Computed values

1. orthorhombic TaV2NbO10 [Amm2, No. 38]: PET-OMat-S (machine-learned potential) max. Γ phonon freq. (computed cell) 955.3 cm-1
2. monoclinic Sb4SeS3Te2 [Pm, No. 6]: r2SCAN+rVV10 max. Γ phonon freq. (computed cell) 273.5 cm-1, ΔE_mix vs. R-3m Sb2Se2Te and R-3m Sb2S2Te -6.823 meV/atom
3. trigonal Al2SbAs [P3m1, No. 156]: PBEsol max. Γ phonon freq. (computed cell) 354.2 cm-1
4. tetragonal SrCaHfZrO6 [I-4, No. 82]: MACE-MPA-0 (machine-learned potential) max. Γ phonon freq. (computed cell) 785.6 cm-1
5. monoclinic TaNbWVO8 [Pm, No. 6]: SevenNet-l3i5 (machine-learned potential) (remark: doubtful: it relaxed to a cell whose proportions differ from the given one's by over 8%) max. Γ phonon freq. (computed cell) 724.2 cm-1, ΔE_mix vs. P2/m Nb2WVO8 and P2/m Ta2WVO8 -0.316 meV/atom
6. tetragonal Cs2Cd2I5Br [I4/mmm, No. 139]: r2SCAN max. Γ phonon freq. (computed cell) 139.9 cm-1
7. Na5LiC6 [Imm2]: r2SCAN max. Γ phonon freq. (computed cell) 1920 cm-1, ΔE_mix vs. Immm LiC and Immm NaC 23.84 meV/atom
8. RbSbO3 [Pm-3m]: SevenNet-0 (machine-learned potential) max. Γ phonon freq. (computed cell) 724.2 cm-1
9. chalcopyrite MgGeP2: PBEsol+D3 max. Γ phonon freq. (computed cell) 396.7 cm-1
10. tetragonal LiAlTe2 [I-42d, No. 122]: MACE-MPA-0 (machine-learned potential) max. Γ phonon freq. (computed cell) 324.4 cm-1
11. cubic Al3GaP4 [P-43m, No. 215]: r2SCAN max. Γ phonon freq. (computed cell) 439.1 cm-1, ΔE_mix vs. F-43m AlP and F-43m GaP 2.593 meV/atom
12. cubic SiGe7 [P-43m, No. 215]: GFN1-xTB (tight binding) max. Γ phonon freq. (computed cell) 305.3 cm-1, enthalpy of mixing ΔH_mix with respect to pure Fd-3m germanium and Fd-3m silicon -18.91 meV/atom
13. rock-salt HfN: PET-OMAD-S (machine-learned potential) max. Γ phonon freq. (computed cell) 518.1 cm-1
14. Ga5Al3N3Sb5 [P3m1]: SevenNet-0 (machine-learned potential) (remark: doubtful: it relaxed to a cell whose proportions differ from the given one's by over 8%) max. Γ phonon freq. (computed cell) 613.6 cm-1
15. cubic Ga4SbAs3 [P-43m, No. 215]: PBE max. Γ phonon freq. (computed cell) 236.6 cm-1, ΔE_mix vs. F-43m GaAs and F-43m GaSb 24.85 meV/atom
16. rhombohedral GaAlSbAs [R3m, No. 160]: PBE max. Γ phonon freq. (computed cell) 324.8 cm-1
17. La3YAl4O12 [Im-3m]: r2SCAN+D3(BJ)-ATM max. Γ phonon freq. (computed cell) 771.7 cm-1
18. tetragonal HfNbN2 [P4/mmm, No. 123]: SevenNet-l3i5 (machine-learned potential) max. Γ phonon freq. (computed cell) 499.3 cm-1
19. La3Y3Nb2O14 [C2]: MACE-MPA-0 (machine-learned potential) max. Γ phonon freq. (computed cell) 826.1 cm-1
20. monoclinic Sc2TiSiO7 [Cm, No. 8]: rigid-ion Morse (force field) max. Γ phonon freq. (computed cell) 1001 cm-1, ΔE_mix vs. C2/m Sc2Si2O7 and C2/m Sc2Ti2O7 6.938 meV/atom
21. rhombohedral Ca3AsPO8 [R3m, No. 160]: SevenNet-l3i5 (machine-learned potential) max. Γ phonon freq. (computed cell) 1002 cm-1
22. rhombohedral NaYSe2 [R-3m, No. 166]: PBEsol max. Γ phonon freq. (computed cell) 218.0 cm-1
23. rhombohedral CdZrS3 [R-3c, No. 167]: PBEsol max. Γ phonon freq. (computed cell) 393.6 cm-1
24. cubic Cd3HgTe4 [P-43m, No. 215]: Stillinger-Weber (force field) max. Γ phonon freq. (computed cell) 198.9 cm-1, ΔE_mix vs. F-43m HgTe and F-43m CdTe 0.017 meV/atom